DFT results

RPBE//rev-vdW-DF2 run on RuF5 adsorbed on the Ru(0001) surface precovered with 9.8 × 10^14 O atoms/cm², in-plane cell area 1.02 nm² (remark: the same calculation in rev-vdW-DF2 missed its lab check on clean surfaces; it binds differently on the clean surface) finished: E_ads − E_ads(clean surface), positive if weaker = 1.99 eV
optB88-vdW//rev-vdW-DF2 run on HCOOH/Ir(111) with 1.9 EtCp nm⁻² preadsorbed, in-plane cell area 1.61 nm² (remark: the same calculation in rev-vdW-DF2 missed its lab check on clean surfaces; the clean surface's cell may differ in width; it binds differently on the clean surface) finished: E_ads − E_ads(clean surface), positive if weaker = 0.05 eV